{"compound": "triclinic Ag3Hf2F14", "space_group": "P-1", "method": "r²SCAN", "heat capacity per unit mass at constant volume and 298 K [J/(g K)]": 0.431}
{"compound": "triclinic Co2As2O5", "space_group": "P-1", "method": "r2SCAN+U and HSE06", "static dielectric constant κ": 8}